A Ta dopant on a Hf site complexed with an Al dopant on a Hf site in ferroelectric orthorhombic hafnium oxide (lowest-energy configuration for each charge state) was studied in DFT-r2SCAN (remark: not checked against measurements), where its (+1/0) charge transition level above the VBM equals 0.22 eV, its ∂(ε(+1/0) − E_VBM)/∂P equals -1 meV/GPa and its ∂(E_CBM − ε(+1/0))/∂P equals 12 meV/GPa.

Within r2SCAN+rVV10, a loss peak (mostly the O-H stretch of weakly hydrogen-bonded OH bonded to Si; the higher in wavenumber of 2 such) in the infrared difference spectrum (after less before, reacting groups only, field normal to the surface, 20 cm-1 line width) of the step O-H* + Ru(EtCp)(dmpd) → O-Ru(dmpd)* + EtCpH (dmpd = 2,4-dimethylpentadienyl) on α-cristobalite SiO2(101) with 4.9 single silanols per nm² (1.6 nm² cell) (remark: not checked against measurements; the product may have lower forms) is found to have an IR intensity loss per cell (equivalent single line of the same peak height) of 8.9 km/mol.